DFT results

| Compound | Space group | Method | D_calc [g/cm3] | Average nearest-neighbor distance ⟨d_NN⟩ [Å] | a [Å] | Lattice constant b [Å] | c [Å] | Average Zr-site bond length (6 nearest neighbors) [Å] |
|---|---|---|---|---|---|---|---|---|
| Hf2ZrRuN4 | Pmmm | GGA-PBE | 11.03 | 2.220 | 3.225 | 4.562 | 6.197 | 2.269 |